DFT results

| Formula | Symmetry | Functional | Result |
|---|---|---|---|
| TlTe | I4/mcm | r²SCAN+rVV10 | unscreened plasma energy of free electrons 2.43 eV; least unscreened plasma energy over polarisations 1.27 eV; lowest plasmon 12.12 eV; sunlight absorbed by an opaque piece 49 %; daylight through a 10 nm film 23 %; width of hyperbolic range 0.37 eV |
| monoclinic Ca2In2Ga | C2/m, monoclinic | DFT (r2SCAN) | unscreened plasma energy of free electrons 3.13 eV; least unscreened plasma energy over polarisations 2.05 eV; lowest plasmon 11.70 eV; sunlight absorbed by an opaque piece 43 %; daylight through a 10 nm film 19 %; width of hyperbolic range 0.06 eV |
| trigonal BaCaPt2Zn2 | P-3m1, trigonal | DFT (r2SCAN) | unscreened plasma energy of free electrons 4.24 eV; least unscreened plasma energy over polarisations 2.12 eV; lowest plasmon 6.75 eV; plasmonic quality −ε1/ε2 at 633 nm 0.20; sunlight absorbed by an opaque piece 45 %; daylight through a 10 nm film 33 % |
| monoclinic Cs2HgOH | P21/m, monoclinic | r²SCAN+rVV10 | unscreened plasma energy of free electrons 2.53 eV; least unscreened plasma energy over polarisations 0.94 eV; lowest plasmon 2.32 eV; interband onset 0.33 eV; width of clear window above plasmon 1.37 eV; sunlight absorbed by an opaque piece 64 % |
| PdAgZn4 | Cmmm | DFT (r2SCAN) | unscreened plasma energy of free electrons 8.21 eV; least unscreened plasma energy over polarisations 7.07 eV; lowest plasmon 11.78 eV; plasmonic quality −ε1/ε2 at 633 nm 1.4; sunlight absorbed by an opaque piece 24 %; daylight through a 10 nm film 36 % |
| rhombohedral Y2ZnSe | R-3m, rhombohedral | DFT (r2SCAN) | unscreened plasma energy of free electrons 3.47 eV; least unscreened plasma energy over polarisations 2.60 eV; lowest plasmon 14.22 eV; plasmonic quality −ε1/ε2 at 633 nm 0.06; sunlight absorbed by an opaque piece 53 %; daylight through a 10 nm film 42 % |
| La2GeSb | Cmcm | r²SCAN+rVV10 | unscreened plasma energy of free electrons 2.31 eV; least unscreened plasma energy over polarisations 1.91 eV; lowest plasmon 13.69 eV; sunlight absorbed by an opaque piece 58 %; daylight through a 10 nm film 34 %; width of hyperbolic range 0.00 eV |
| tetragonal ZrTaCo2Ir2Zn2 | P-4m2, tetragonal | DFT (r2SCAN) | unscreened plasma energy of free electrons 3.76 eV; least unscreened plasma energy over polarisations 3.51 eV; lowest plasmon 15.65 eV; sunlight absorbed by an opaque piece 49 %; daylight through a 10 nm film 22 %; width of hyperbolic range 0.00 eV |